Computed values

Crystal	Symmetry	Case	Method	Result
TaNb2Co3Ge2Si	Amm2	-	DFT-PBE	net magnetic moment μ 0.2 μ_B/atom
BaPSe3	P21/c	(010) facet, 16.3 Å film	DFT-PBEsol	workfunction 4.4 eV